Calculated properties

When BiMn (P63/mmc) is measured, the density is 9.013 g/cm³ (low-temperature phase (LTP), calculated from unit cell). With r2SCAN, we obtain for low-temperature phase BiMn a density of 9.01 g cm⁻³, an energy above the convex hull of competing phases of -45 meV atom⁻¹, a cohesive energy of 2.80 eV/atom and a DOS at the Fermi level of 0.38 per eV per atom.

With r2SCAN, we obtain for Zr2Ge (P-62m) a density of 6.94 g cm⁻³, an energy above the convex hull of competing phases of 28 meV atom⁻¹, a cohesive energy of 5.87 eV/atom and a DOS at the Fermi level of 0.52 per eV per atom.

Calculations on Ni$_2$SrGe$_2$ (I4/mmm, No. 139) with r2SCAN yield a density of 6.53 g cm⁻³, an energy above the convex hull of competing phases of -16 meV atom⁻¹, a cohesive energy of 4.28 eV/atom and a DOS at the Fermi level of 0.59 per eV per atom.

Calculations on Na2CuFeO4 (P2/m) with r2SCAN+U yield a density of 4.40 g cm⁻³, an energy above the convex hull of competing phases of 58 meV atom⁻¹ and a DOS at the Fermi level of 0.37 per eV per atom.

With r2SCAN+rVV10, we obtain for HgSb$_2$ (I4$_1$22, No. 98) a density of 7.71 g cm⁻³, an energy above the convex hull of competing phases of 73 meV atom⁻¹, a cohesive energy of 2.02 eV/atom and a DOS at the Fermi level of 0.17 per eV per atom.

In experiments on GaLiSe2 (Pna21), the density is 4.24 g/cm³ (single crystal, calculated from X-ray cell). With r2SCAN, we obtain for orthorhombic GaLiSe$_2$ a density of 4.15 g cm⁻³, an energy above the convex hull of competing phases of -81 meV atom⁻¹ and a cohesive energy of 3.42 eV/atom.

Calculations on In$_2$Hg$_2$Na (I4/mmm, No. 139) with r2SCAN yield a density of 8.03 g cm⁻³, an energy above the convex hull of competing phases of 46 meV atom⁻¹ and a DOS at the Fermi level of 0.43 per eV per atom.

With r2SCAN, we obtain for Ga$_3$Ta$_5$ (I4/mcm, No. 140) a density of 13.90 g cm⁻³, an energy above the convex hull of competing phases of 18 meV atom⁻¹, a cohesive energy of 6.36 eV/atom and a DOS at the Fermi level of 0.52 per eV per atom.

With r2SCAN+rVV10, we obtain for Sc$_3$CAs (Cmcm, No. 63) a density of 4.29 g cm⁻³, an energy above the convex hull of competing phases of -27 meV atom⁻¹, a cohesive energy of 5.72 eV/atom and a DOS at the Fermi level of 0.52 per eV per atom.

Calculations on WMgYLiO$_6$ (P2$_1$, No. 4) with r2SCAN yield a density of 5.96 g cm⁻³, an energy above the convex hull of competing phases of -3 meV atom⁻¹ and a cohesive energy of 6.18 eV/atom.

Calculations on D019 InNi$_3$ with r2SCAN yield a density of 9.52 g cm⁻³, an energy above the convex hull of competing phases of 51 meV atom⁻¹ and a DOS at the Fermi level of 0.65 per eV per atom.

Calculations on Ba$_2$Te$_3$ (I4$_1$md, No. 109) with r2SCAN yield a density of 5.54 g cm⁻³, an energy above the convex hull of competing phases of 68 meV atom⁻¹ and a cohesive energy of 3.82 eV/atom.

With r2SCAN+U, we obtain for Ag$_2$Ra$_4$O$_7$ (P2$_1$/c, No. 14) a density of 8.51 g cm⁻³ and an energy above the convex hull of competing phases of -17 meV atom⁻¹.

With r2SCAN, we obtain for NiPt$_2$Ge (P4/mmm, No. 123) a density of 15.61 g cm⁻³, an energy above the convex hull of competing phases of 61 meV atom⁻¹, a cohesive energy of 5.24 eV/atom and a DOS at the Fermi level of 0.25 per eV per atom.

Experiment gives Ga2Sr3P4 (monoclinic, C2/c) a density of 3.931 g/cm³ (single crystal, 200 K, X-ray density). Calculations on Ga$_2$Sr$_3$P$_4$ (Pnnm, No. 58) with r2SCAN+rVV10 yield a density of 3.92 g cm⁻³, an energy above the convex hull of competing phases of 25 meV atom⁻¹ and a cohesive energy of 3.93 eV/atom.

Calculations on Co2Si-type Sr$_2$Ge with r2SCAN yield a density of 4.07 g cm⁻³, an energy above the convex hull of competing phases of -59 meV atom⁻¹ and a cohesive energy of 3.14 eV/atom.

Calculations on KSbO$_3$ (R-3, No. 148) with optB86b-vdW yield a density of 4.45 g cm⁻³ and an energy above the convex hull of competing phases of -83 meV atom⁻¹.

Calculations on Mn3Fe2SiC (Cmcm) with r2SCAN yield a density of 6.76 g cm⁻³, an energy above the convex hull of competing phases of 38 meV atom⁻¹, a cohesive energy of 4.62 eV/atom and a DOS at the Fermi level of 0.37 per eV per atom.

Calculations on Nd(C4H10O4)Cl3·6H2O (P-1) with r2SCAN+D4 yield a density of 2.13 g cm⁻³ and an energy above the convex hull of competing phases of 71 meV atom⁻¹.

Calculations on Hg$_3$Ca (P6$_3$/mmc, No. 194) with r2SCAN+rVV10 yield a density of 11.19 g cm⁻³, an energy above the convex hull of competing phases of -29 meV atom⁻¹, a cohesive energy of 1.57 eV/atom and a DOS at the Fermi level of 0.40 per eV per atom.

Measurements on CaGeO3 (P-1) find a density of 3.75 g/cm³ (wollastonite type). With r2SCAN, we obtain for CaGeO3 wollastonite (P-1) a density of 3.69 g cm⁻³, an energy above the convex hull of competing phases of 12 meV atom⁻¹ and a cohesive energy of 5.42 eV/atom.

With r2SCAN, we obtain for Sn$_2$CdAs$_2$ (I4$_1$/amd, No. 141) a density of 5.53 g cm⁻³, an energy above the convex hull of competing phases of 57 meV atom⁻¹, a cohesive energy of 2.77 eV/atom and a DOS at the Fermi level of 0.21 per eV per atom.

With r2SCAN+rVV10, we obtain for Ga$_2$CuLiTe$_4$ (I-4, No. 82) a density of 5.35 g cm⁻³, an energy above the convex hull of competing phases of 10 meV atom⁻¹ and a cohesive energy of 3.24 eV/atom.

With r2SCAN, we obtain for AlGeTe3 (R-3) a density of 5.17 g cm⁻³, an energy above the convex hull of competing phases of 3 meV atom⁻¹ and a cohesive energy of 3.16 eV/atom.